Simulation summary

Sb on N's site in wurtzite AlN in P63mc (charge +2, spin 1, about Cs symmetry, nucleus: Sb with 4 Al at 2.44 to 2.56 Å, part of the defect and with the most spin) was studied in HSE06 (remark: the isotropic part lacks core polarization), where its ¹²¹Sb principal hyperfine coupling constant of smallest magnitude equals 287 MHz, its A(¹²¹Sb) principal value (second largest in magnitude) equals 304 MHz and its ¹²¹Sb A-tensor eigenvalue with the largest absolute value equals -403 MHz.